Calculations on amorphous indium silicon oxide (Si/(In+Si) = 0.1) with r²SCAN+rVV10 (remark: a learned potential made the glass) yield an ion-clamped dielectric constant of 4.26 and an εs of 16.0.
With r²SCAN+rVV10, we obtain for a-C:H (44 at.% H, 2.476 g/cm3) (remark: a learned potential made the glass) an elastic modulus of 392.317 GPa, a mean number of nearest neighbours of 3.851, a mean nearest-neighbour bond distance of 1.501 Å, a formation energy per atom (E_form) of 0.244 eV atom⁻¹ and a pressure of 32.219 GPa.
With r²SCAN+rVV10, we obtain for amorphous tin indium germanium oxide (In/(Sn+In+Ge) = 0.3, Ge/(Sn+In+Ge) = 0.2) (remark: a learned potential made the glass; this method failed its lab check; its conductivities tend to be low) an Allen–Feldman κ at 600 K of 0.850 W/mK.
Calculations on amorphous zirconium tantalum germanium oxide (Ta/(Zr+Ta+Ge) = 0.23, Ge/(Zr+Ta+Ge) = 0.17) with r²SCAN (remark: a learned potential made the glass) yield a low-frequency dielectric constant of 19.784.
Calculations on a-HfON (36.6 at.% Hf, 43.7 at.% O and 19.7 at.% N) with r²SCAN+rVV10 (remark: a learned potential made the glass) yield a harmonic phonon specific heat at 100 K of 0.110 kJ/(kg K), a harmonic phonon specific heat at 150 K of 0.160 kJ/(kg K), a harmonic phonon specific heat at 200 K of 0.199 kJ/(kg K), a harmonic phonon specific heat at 250 K of 0.229 kJ/(kg K), a harmonic phonon specific heat at 300 K of 0.251 kJ/(kg K) and a harmonic phonon specific heat at 400 K of 0.280 kJ/(kg K).
With r²SCAN+rVV10, we obtain for a-LaLuON (32.1 at.% La, 9.6 at.% Lu, 50.2 at.% O and 8.2 at.% N) (remark: a learned potential made the glass; this method failed its lab check; its conductivities tend to be low) a thermal conductivity (Allen-Feldman, 300 K) of 0.703 W/mK and a thermal diffusivity α at 300 K of 0.344 mm²/s.
Calculations on a-Ge–Si–Sb–Te–Se (35 at.% Ge, 13 at.% Si, 11 at.% Sb, 11.5 at.% Te and 29.5 at.% Se) with HSE06 (remark: a learned potential made the glass) yield a calculated gap without tail states of 1.527 eV.
Calculations on amorphous hafnium silicon aluminum lanthanum oxide (Si/(Hf+Si+Al+La) = 0.22, Al/(Hf+Si+Al+La) = 0.21, La/(Hf+Si+Al+La) = 0.09) with r²SCAN+rVV10 (remark: a learned potential made the glass) yield a mass density ρm of 6.419 g/cm^3, an elastic modulus of 119.937 GPa, an avg. CN of cations of 5.509, a mean nearest-neighbour bond distance of 2.025 Å and a formation energy per atom (E_form) of -3.463 eV atom⁻¹.